DFT results

Crystal & Theory & Remark & Result \\
\hline
Mn adatom on free-standing monolayer 2H-MoS2 & dielectric-dependent range-separated hybrid r2SCAN & a charge is only barely stable & stable charge state at midgap Fermi level 1 e; most positive stable charge state 2 e; stable charge state, min. 0.00 e \\
Te adatom on free-standing monolayer 2H-WSe2 & dielectric-dependent range-separated hybrid r2SCAN & a charge is only barely stable & stable charge state at midgap Fermi level 0.00 e; most positive stable charge state 1 e; stable charge state, min. -1 e \\
NH3 on S's site in free-standing monolayer 2H-WS2 & dielectric-dependent range-separated hybrid r2SCAN & - & stable charge state at midgap Fermi level 0.00 e; most positive stable charge state 1 e; stable charge state, min. -1 e \\
O_Se + O_Se defect pair, side by side in one Se plane, in free-standing 1L 2H-MoSe2 & HSE & - & stable charge state at midgap Fermi level 0.00 e; sole stable charge state 0.00 e \\
Te-site W in free-standing 2H-MoTe2 single layer & HSE & - & stable charge state at midgap Fermi level 0.00 e; most positive stable charge state 1 e; stable charge state, min. -1 e \\